First-principles data

orthorhombic CuNi2O3 in No. 63 by PBE (remark: doubtful) => ΔH_f -0.53 eV per atom
rock-salt AgCl in Fm-3m, -0.75% uniaxial strain along [110] by MACE-MPA-0+D3(BJ) (machine-learned potential) => strain energy E_s 0.055 meV/atom, axial stress under uniaxial loading (tensile positive) -0.109 GPa
orthorhombic Ga4P2AsSb in No. 25 by SevenNet-0+D3(BJ) (machine-learned potential) (remark: without LO-TO splitting) => highest-frequency Γ mode without LO–TO splitting 332 cm⁻¹
HfCl4 in P2/c by HSE06 => calculated bandgap energy 5.23 eV
trigonal W3MoS7Se in No. 156 by MACE-MPA-0+D3(BJ) (machine-learned potential) => volume per atom 18.2 Å3/atom
orthorhombic SmV2Ga2Al8 in No. 63 by PBE => volume per atom 17.3 Å3/atom
InCuGa2O4 in P-6m2 by PBE => single-crystal elastic constant C44 36.80 GPa, VRH Poisson's ratio 0.298, polycrystalline longitudinal elastic wave velocity v_l 5.847 km s⁻¹, aggregate shear-wave velocity V_S 3.138 km s⁻¹, Debye temperature from elastic constants 452.0 K
Pt3S2Se4 in Cm by MS2 => calculated bandgap energy 0.00 eV